Calculated properties

Crystal & Space group & Theory & Result \\
\hline
Ni$_3$Mn$_2$V(PO$_4$)$_6$ & R3, rhombohedral & r2SCAN+U & first-neighbor distance r(P–O) 1.49 Å; first-neighbor distance r(V–O) 1.78 Å; first-neighbor distance r(Ni–O) 1.92 Å; first-neighbor distance r(Mn–O) 2.07 Å \\
LiCeCuP$_2$ & P3m1, trigonal & DFT-r2SCAN & first-neighbor distance r(Li–P) 2.38 Å; first-neighbor distance r(Cu–P) 2.43 Å; first-neighbor distance r(Ce–P) 2.83 Å \\
C$_{20}$H$_{14}$ClFeNO$_2$ & P-1, triclinic & r2SCAN+rVV10 & first-neighbor distance r(H–C) 1.08 Å; first-neighbor distance r(C–O) 1.21 Å; minimum C–C interatomic distance 1.35 Å; first-neighbor distance r(N–C) 1.40 Å; first-neighbor distance r(C–Cl) 1.74 Å; first-neighbor distance r(Fe–C) 2.02 Å \\
Ba$_2$PdPt$_4$Sb$_3$ & P-4m2, tetragonal & DFT-r2SCAN & first-neighbor distance r(Pt–Sb) 2.64 Å; first-neighbor distance r(Pd–Pt) 2.70 Å; first-neighbor distance r(Ba–Pd) 3.48 Å \\
NaCaYH$_6$ & P-6, hexagonal & DFT-r2SCAN & first-neighbor distance r(Y–H) 2.23 Å; first-neighbor distance r(Na–H) 2.24 Å; first-neighbor distance r(Ca–H) 2.29 Å \\
Ca$_4$Au$_3$Si & Pmm2, orthorhombic & DFT-r2SCAN & first-neighbor distance r(Au–Si) 2.69 Å; minimum Au–Au interatomic distance 2.85 Å; first-neighbor distance r(Ca–Au) 3.03 Å; first-neighbor distance r(Ca–Si) 3.07 Å \\
Ca$_2$YAg$_9$ & R-3m, rhombohedral & DFT-r2SCAN & minimum Ag–Ag interatomic distance 2.78 Å; first-neighbor distance r(Ca–Ag) 3.22 Å; first-neighbor distance r(Y–Ag) 3.23 Å \\
Cs$_2$HgPo & Fm-3m, cubic & r2SCAN+rVV10 & first-neighbor distance r(Cs–Hg) 3.89 Å; first-neighbor distance r(Cs–Po) 3.89 Å \\
Sc$_3$(SeO$_3$)$_4$F & P6$_3$, hexagonal & DFT-r2SCAN & first-neighbor distance r(Se–O) 1.68 Å; first-neighbor distance r(Sc–O) 2.07 Å; first-neighbor distance r(Sc–F) 2.23 Å \\
Ca$_3$BiP & P2$_1$/m, monoclinic & r2SCAN+rVV10 & first-neighbor distance r(Ca–P) 2.75 Å; first-neighbor distance r(Ca–Bi) 3.15 Å \\
Zr$_{11}$Co$_4$Cu$_9$ & Cmmm, orthorhombic & DFT-r2SCAN & first-neighbor distance r(Zr–Co) 2.53 Å; first-neighbor distance r(Co–Cu) 2.65 Å; first-neighbor distance r(Zr–Cu) 2.76 Å \\
La$_5$Ni$_6$Ga$_{11}$ & Cmmm, orthorhombic & DFT-r2SCAN & first-neighbor distance r(Ni–Ga) 2.43 Å; first-neighbor distance r(La–Ni) 2.78 Å \\
Sr3In2Ga4 & C2/m & DFT-r2SCAN & minimum Ga–Ga interatomic distance 2.44 Å; first-neighbor distance r(In–Ga) 2.64 Å; first-neighbor distance r(Sr–Ga) 3.45 Å \\
La2Bi & I4/mmm & r2SCAN+rVV10 & minimum La–La interatomic distance 3.29 Å; first-neighbor distance r(La–Bi) 3.39 Å \\
La$_3$YV$_4$O$_{16}$ & C222, orthorhombic & DFT-r2SCAN & first-neighbor distance r(V–O) 1.71 Å; first-neighbor distance r(Y–O) 2.34 Å; first-neighbor distance r(La–O) 2.42 Å \\
Nb$_4$Al$_2$CN & P-3m1, trigonal & DFT-r2SCAN & first-neighbor distance r(Nb–C) 2.17 Å; first-neighbor distance r(Nb–N) 2.21 Å; first-neighbor distance r(Nb–Al) 2.84 Å \\